Simulation summary

Formula, Symmetry, Functional, Pb2SeTe–Sn2SeTe mixing energy (Pmm2 endmembers as reference) [meV per atom]
SnPbSeTe, "C2, #5", hybrid DFT (HSE06), 0.693